DFT (PBEsol) gives Sc2S3 in Fddd a lattice constant a of 7.320 Å, a lattice constant b of 10.28 Å, a lattice constant c of 21.83 Å, a density of 3.010 g/cm³, a mean distance to the nearest neighbour of 2.543 Å and a mean distance from S to its 4 nearest neighbours of 2.555 Å. In experiments on Sc2S3 (Fddd), the density is 2.91 g/cm³.
DFT (r2SCAN) gives lithium aluminate in P4$_1$2$_1$2 a lattice constant a of 5.160 Å, a lattice constant c of 6.243 Å, a density of 2.634 g/cm³ and a mean distance to the nearest neighbour of 1.801 Å. As measured, it has a = 5.169, c = 6.268 Å (γ, tetragonal) and a density of 2.55 g/cm³ (γ).
DFT (r2SCAN) gives β-Sn in I41/amd a lattice constant a of 5.865 Å, a lattice constant c of 3.205 Å, a density of 7.150 g/cm³, a mean distance to the nearest neighbour of 3.040 Å, a shortest distance from Sn to its first shell of neighbours of 3.040 Å and a longest distance from Sn to its first shell of neighbours of 3.205 Å. When it is measured, a = 5.832, c = 3.182 Å (tetragonal, powder, 298 K, X-ray diffraction) and the density is 7.31 g/cm³ (β (white), 293 K).
r²SCAN+D3(BJ) gives CuF$_6$O$_2$ in P-1 (at 1 GPa) a lattice constant a of 4.818 Å, a lattice constant b of 4.797 Å, a lattice constant c of 4.848 Å, a density of 3.381 g/cm³, a mean distance to the nearest neighbour of 1.620 Å and a mean distance from the Cu site to its 6 nearest neighbours of 1.760 Å.
DFT (r2SCAN) predicts that Al$_3$As$_3$Ga$_4$Sb$_4$ in R3m has a lattice constant a of 4.207 Å, a lattice constant c of 72.08 Å, a density of 4.833 g/cm³ and a mean distance to the nearest neighbour of 2.541 Å.
DFT (r2SCAN) gives AuBaIn$_3$ in I4mm a lattice constant a of 4.812 Å, a lattice constant c of 12.05 Å, a density of 8.079 g/cm³ and a mean distance to the nearest neighbour of 2.956 Å.
r²SCAN+rVV10 gives MgMoSe$_4$ in C2/c (+1.5% biaxial strain in the (010) plane) a lattice constant a of 7.534 Å, a lattice constant b of 15.24 Å, a lattice constant c of 6.321 Å, a density of 4.865 g/cm³, a mean distance to the nearest neighbour of 2.448 Å and a shortest distance from Mo to its first shell of neighbours of 2.301 Å.
r²SCAN+D3(BJ) gives S$_5$Ta$_2$TeW in P3m1 a lattice constant a of 3.317 Å, a lattice constant c of 18.75 Å, a density of 7.746 g/cm³ and a mean distance to the nearest neighbour of 2.482 Å.
r²SCAN+D3(BJ) gives ordered W$_{0.25}$Mo$_{0.75}$Se$_2$ in P-6m2 (-0.75% uniaxial strain along [11-20]) a lattice constant a of 3.298 Å, a lattice constant c of 26.09 Å, a density of 7.490 g/cm³, a mean distance to the nearest neighbour of 2.522 Å, a shortest distance from Mo to its first shell of neighbours of 2.520 Å and a longest distance from Mo to its first shell of neighbours of 2.527 Å.
r²SCAN+D3(BJ) gives As5P3 in P3m1 (+1% uniaxial strain along [11-20]) a lattice constant a of 6.953 Å, a lattice constant c of 4.429 Å, a density of 4.161 g/cm³, a mean distance to the nearest neighbour of 2.382 Å, a shortest distance from As to its first shell of neighbours of 2.364 Å and a longest distance from As to its first shell of neighbours of 2.475 Å.
DFT (r2SCAN) predicts that C$_2$NTaZr$_2$ in I4/mmm has a lattice constant a of 3.257 Å, a lattice constant c of 13.71 Å, a density of 9.162 g/cm³ and a mean distance to the nearest neighbour of 2.233 Å.
r²SCAN+D3(BJ) predicts that C$_4$O$_6$ in P2$_1$/c (at 2 GPa) has a lattice constant a of 4.563 Å, a lattice constant b of 5.583 Å, a lattice constant c of 8.777 Å, a density of 2.375 g/cm³, a mean distance to the nearest neighbour of 1.277 Å and a shortest distance from O to its first shell of neighbours of 1.188 Å.
DFT (r2SCAN) predicts that As$_2$In$_6$PSb$_3$ in P3m1 has a lattice constant a of 4.455 Å, a lattice constant c of 21.87 Å, a density of 5.455 g/cm³ and a mean distance to the nearest neighbour of 2.684 Å.
DFT (r2SCAN) predicts that Mo$_2$NbSi$_6$ in C222 (-1% biaxial strain in the (001) plane) has a lattice constant a of 4.636 Å, a lattice constant b of 7.973 Å, a lattice constant c of 6.566 Å, a density of 6.203 g/cm³, a mean distance to the nearest neighbour of 2.546 Å and a shortest distance from Nb to its first shell of neighbours of 2.586 Å.
DFT (PBEsol) predicts that rock-salt niobium carbide (+2.25% uniaxial strain along [111]) has a lattice constant a of 4.466 Å, a density of 7.827 g/cm³, a mean distance to the nearest neighbour of 2.233 Å, a shortest distance from Nb to its first shell of neighbours of 2.233 Å, a longest distance from Nb to its first shell of neighbours of 2.233 Å and a mean transverse strain of -0.591 %. As measured, unstrained NbC (face-centred cubic, Fm-3m) has a density of 7.82 g/cm³. As measured, unstrained NbC (fcc, Fm-3m) has a = 4.5 Å.
DFT (r2SCAN) gives Al$_4$NSb$_3$ in I-42m (+1.5% uniaxial strain along [110]) a lattice constant a of 5.788 Å, a lattice constant c of 11.01 Å, a density of 4.387 g/cm³, a mean distance to the nearest neighbour of 2.226 Å, a shortest distance from Al to its first shell of neighbours of 1.956 Å and a longest distance from Al to its first shell of neighbours of 1.959 Å.
r²SCAN+D3(BJ) predicts that Sb4Te3 in R-3m (at 1.5 GPa) has a lattice constant a of 4.273 Å, a lattice constant c of 40.88 Å, a density of 6.705 g/cm³, a mean distance to the nearest neighbour of 2.986 Å and a mean distance from the Sb site to its first shell of neighbours of 3.010 Å. Measurements on Sb4Te3 (laitakarite type, R-3m) at ambient pressure find a = 4.26, c = 41.55 Å.
DFT (r2SCAN) predicts that Al$_2$GaSb$_3$ in Imm2 has a lattice constant a of 4.362 Å, a lattice constant b of 13.08 Å, a lattice constant c of 6.158 Å, a density of 4.623 g/cm³ and a mean distance to the nearest neighbour of 2.664 Å.
DFT (r2SCAN) predicts that cubic diamond (carbon) (+2.4% uniaxial strain along [111]) has a lattice constant a of 3.587 Å, a density of 3.460 g/cm³, a mean distance to the nearest neighbour of 1.544 Å, a shortest distance from C to its first shell of neighbours of 1.544 Å, a longest distance from C to its first shell of neighbours of 1.579 Å and a mean transverse strain of -0.101 %. When unstrained C (diamond, Fd-3m) is measured, a = 3.57 Å (natural diamond) and the density is 3.52 g/cm³ (natural).
r²SCAN+rVV10 gives silicon carbide in P-6m2 (+1% uniaxial strain along [11-20]) a lattice constant a of 3.079 Å, a lattice constant c of 6.822 Å, a density of 2.362 g/cm³, a mean distance to the nearest neighbour of 1.779 Å, a shortest distance from C to its first shell of neighbours of 1.779 Å and a longest distance from C to its first shell of neighbours of 1.786 Å. As measured, unstrained SiC (hexagonal, P63mc) has a density of 3211 kg/m³ (298 K).
DFT (r2SCAN) predicts that ordered Rb$_{0.5}$Li$_{0.5}$Br in Immm (-1.5% uniaxial strain along [100]) has a lattice constant a of 4.239 Å, a lattice constant b of 7.538 Å, a lattice constant c of 15.68 Å, a density of 3.344 g/cm³, a mean distance to the nearest neighbour of 2.750 Å and a shortest distance from Br to its first shell of neighbours of 2.503 Å.
r²SCAN+D3(BJ) gives ordered Ta$_{0.5}$Nb$_{1.5}$Se in P4mm a lattice constant a of 3.376 Å, a lattice constant c of 9.859 Å, a density of 9.126 g/cm³, a mean distance to the nearest neighbour of 2.710 Å and a mean distance from Ta to its 14 nearest neighbours of 3.035 Å.
hybrid DFT (HSE06) gives CsKS in P4$_2$/mmc a lattice constant a of 5.559 Å, a lattice constant c of 7.861 Å, a density of 2.790 g/cm³ and a mean distance to the nearest neighbour of 3.404 Å.
DFT (r2SCAN) gives cubic cadmium peroxide a lattice constant a of 5.313 Å, a density of 6.395 g/cm³, a mean distance to the nearest neighbour of 1.760 Å, a shortest distance from Cd to its first shell of neighbours of 2.309 Å and a longest distance from Cd to its first shell of neighbours of 2.309 Å. Experiment gives it a = 5.313 Å (cubic).